PBE+SOC run on BiSc3Se2TeS3, sheet (remark: doubtful: it includes the strain energy of another functional's geometry) finished: enthalpy of mixing from the two-dimensional end members BiSc3Se2Te4 and BiSc3Se2S4 of the same structure type = -6.878 meV/atom